First-principles data

| formula | case | functional | remark | result |
|---|---|---|---|---|
| a-InGaO (In:Ga = 1:5) | O atom (neighbours Ga at 1.82 Å (which has 4 O), Ga at 1.89 Å (4 O), Ga at 2.12 Å (5 O); 2.59 Å from the defect) at an O vacancy (charge 0; the missing O was bonded to 3 Ga; nearest metals Ga at 1.4 Å, Ga at 1.7 Å, Ga at 2.1 Å, Ga at 3.1 Å and Ga at 3.6 Å) | HSE06 on r2SCAN geometries | such values missed their lab check; a learned potential made the glass | oxygen-17 quadrupolar coupling C_Q 5.52 MHz; electric field gradient asymmetry parameter 0.66 |
| amorphous multicomponent oxide with In, Ga and Zn cations in a mole ratio of 3:1:2 | O atom (bonded to 3 In and 1 Zn; 3.29 Å from the defect) at interstitial H (charge +1; as a hydroxyl; nearest metals Zn at 2.5 Å, In at 2.5 Å, In at 2.8 Å, In at 2.9 Å and Ga at 2.9 Å) | HSE06 on r2SCAN geometries | such values missed their lab check; a learned potential made the glass | oxygen-17 quadrupolar coupling C_Q -3.56 MHz |